crystal; space group; theory; remark; energy of formation [eV/atom]
orthorhombic Sc3Se2S; Immm; HSE; doubtful: it includes the strain energy of another functional's geometry; -1.85
rhombohedral KNa2Au3As2; R-3m; HSE; -; -0.49
monoclinic InAl4As3Sb2; Cm; HSE; -; -0.43
orthorhombic CaLaIr4AsP3; Imm2; r²SCAN; -; -0.91